Computed values

Calculations on V_O near the a-HfO2/a-In2O3 interface (mixed Hf/In coordination (2 Hf, 2 In), 0.3 Å inside a-In2O3 from interface 2) with r2SCAN meta-GGA (remark: one site in one model; shallow levels aren't counted; the defect moves or rebonds away from this site; a lower structure may be missing) yield a most stable charge state over the full EF range of the a-In2O3 bandgap of 2 e.